Simulation summary

the reaction Ni(CH2CHCH2)(Cp)* → Ni(CH2CHCH2)* + (Cp)* on Ni-terminated δ-Ni2Si(100) (axes b < a < c) precovered with 2.9 N(CH3)2 per nm² (in-plane cell area 1.05 nm²) was studied in rev-vdW-DF2 (remark: the barrier may be too high, as the path starts above the reactants' lowest state; the layer rearranges into a higher form than its reference, and a lower one may exist), where its Ni-C distance in the transition state (breaking bond) equals 2.99 Å, its magnitude of the transition state's imaginary frequency (rigid slab) equals 75 cm-1, its net Bader charge on the adsorbate in the transition state equals -0.74 e and its zero-point correction to the forward barrier equals 0.00 eV. Within rev-vdW-DF2, the reaction Ni(Cp)* + H* → Ni* + CpH* on Ni/Si-terminated NiSi(010) (axes b < a < c) (remark: the surface itself rearranges; the saddle is only one stage's, and another may be higher; DFT didn't follow the whole path) is found to have a Ni-C distance in the transition state (breaking bond) of 2.03 Å, a C-H distance in the transition state (forming bond) of 1.43 Å, a magnitude of the transition state's imaginary frequency (rigid slab) of 605 cm-1, a net Bader charge on the adsorbate in the transition state of -0.88 e and a zero-point correction to the forward barrier of -0.03 eV.